Q: What does DFT-r2SCAN give for a neutral Ag vacancy (site 1 of 3) in Ba4Ag3Ga (space group Pmm2) (32-atom cell)?
A: The largest displacement of a host atom is 0.109 Å.

Q: What does r2SCAN+SOC give for the neutral V(Mg) defect (next to 4 Au, 6 Mg and 4 Zn) in ordered Mg1.5Zn0.5Au (space group No. 123) (24-atom supercell, elemental reference states) (remark: doubtful: it includes the strain energy of another functional's geometry)?
A: The defect formation energy is 1.17 eV.

Task: estimate the DFT-r2SCAN result for a (001)-oriented scheelite-type calcium molybdate surface (8.5 Å thin film).
Answer: electron affinity 3.99 eV

Task: estimate the TASK result for the C(As) defect in Ga3Al3As2Sb4 (space group No. 25) (1 out of 8).
Answer: computed maximum gap around the Fermi energy 0.694 eV and computed energy gap between occupied and unoccupied states 0.000 eV

Q: What does DFT-HSE06 give for La2Co2O5 (space group No. 15)?
A: The net spin moment is 0.44 μ_B/atom.

Task: estimate the DFT-PBEsol result for MgTbNi (space group Cmcm).
Answer: atomic volume 20.3 Å³ per atom

Task: estimate the TM result for a (100) film of RuCuAl4 (about 12 Å thick).
Answer: work function 4.30 eV

Task: estimate the r2SCAN+SOC result for the B(C) defect (next to 3 Hf and 3 Nb) in Hf2Nb2Ti3C7 (space group No. 166) (4.76% B-doped).
Answer: DOS near E_F (about ±0.4 eV) 0.206 states/eV per atom

Q: What does DFT-HSE06 give for the neutral V(Zn) defect in ordered Mg2.5Zn0.5Ag (space group No. 55) (32-site supercell)?
A: The DOS near E_F (about ±0.4 eV) is 0.265 states/eV per atom.

Task: estimate the PBEsol+DMFT result for PtZn5Co3 (space group No. 44).
Answer: largest local d moment surviving at long times in the paramagnet 0.678 μB, max. instantaneous d moment 1.459 μB and ratio of the quasiparticle effective mass to the band mass 2.260

Q: What does MACE-MPA-0 (machine-learned potential) give for a (11-20)-oriented IrCo3Ni surface (space group No. 160) (5.1 Å thin film)?
A: The E_surf is 2.40 J m⁻².

Task: estimate the r2SCAN+rVV10 result for La2FeAlO6 (space group No. 12) (remark: not the ground state).
Answer: largest atomic spin magnetic moment 4.043 μB